Computed values

crystal & case & functional & remark & result \\
\hline
Si–C bond cleavage in the SiC or SiCO cluster model Si(OH)$_2$F-CH$_2$SiH$_3$ by HF$_2$⁻ in aqueous solution & 3 further explicit waters, etchant at 1 mol/L, associative path & PBE0-D3(BJ)/SMD//B3LYP-D4 & this method missed its lab check & Gibbs free energy of the reactant complex relative to the separated reactants at 25 °C 6.1 kJ/mol; Gibbs energy of activation for TS1 measured from the separated reactants (Si-F formation and H transfer, 25 °C) 69.2 kJ/mol; G(adduct intermediate) − G(separated reactants) at 25 °C 27.7 kJ/mol; Gibbs free energy change ΔG on going from the separated reactants to the second TS (Si–C scission and hydrogen transfer) at 25 °C 140.6 kJ/mol; relative Gibbs energy of the post-reaction complex (25 °C, separated reactants as zero) -78.6 kJ/mol \\
aqueous reaction between the OH⁻ anion and Ge(OH)$_3$-H that breaks the Ge–H bond & 3 further explicit waters, etchant at 1 mol/L, associative path & ωB97M-V/C-PCM//B3LYP-D4 & this method missed its lab check & Gibbs free energy of the reactant complex relative to the separated reactants at 25 °C -2.7 kJ/mol; Gibbs energy of activation for TS1 measured from the separated reactants (Ge-O formation and H transfer, 25 °C) 17.9 kJ/mol; G(first intermediate, adduct) − G(separated reactants) at 25 °C -2.8 kJ/mol; ΔG of TS2 vs. separated reactants (Ge–H cleavage, 25 °C) 82.2 kJ/mol; Gibbs free energy of the second intermediate (bond cleaved, new group on the central atom) relative to the separated reactants at 25 °C 68.9 kJ/mol; Gibbs free energy change at 25 °C from the isolated reactants to the third transition state (transfer of hydrogen) 75.9 kJ/mol \\
the aqueous cleavage of the Si-N bond of SiH3-NHSiH3 (a cluster model of hydrogen-rich nitride or polysilazane) by water (helped by H3PO4) & 3 further explicit waters, etchant at 1 mol/L, associative path & r2SCAN-D4/SMD//B3LYP-D4 & this method missed its lab check & Gibbs free energy of the reactant complex relative to the separated reactants at 25 °C 31.4 kJ/mol; free energy of the Si–O bond-forming transition state TS1 relative to the isolated reactants at 25 °C 51.0 kJ/mol; G(adduct intermediate) − G(separated reactants) at 25 °C 26.9 kJ/mol; relative Gibbs energy of the post-reaction complex (25 °C, separated reactants as zero) -23.1 kJ/mol \\
the aqueous oxidation of the Si-H bond of Si(NH2)3-H (a cluster model of hydrogen-rich nitride or polysilazane) by peracetic acid & 3 further explicit waters, etchant at 1 mol/L, multistep oxidation & ωB97M-V/C-PCM//B3LYP-D4 & this method missed its lab check & Gibbs free energy of the reactant complex relative to the separated reactants at 25 °C 25.9 kJ/mol; G(adduct intermediate) − G(separated reactants) at 25 °C -6.5 kJ/mol; free energy of the second transition state (formation of the H-O bond with cleavage of the Si-H and O-O bonds) with respect to the isolated reactants at 25 °C 49.9 kJ/mol; relative Gibbs energy of the post-reaction complex (25 °C, separated reactants as zero) -503.7 kJ/mol \\